Q: What does r2SCAN with independent particles and HSE06's gap give for YAgCdP2 (P3m1) (gap: HSE06, wavelength: 589, thickness: 500)?
A: The electronic permittivity by independent particles is 12.75.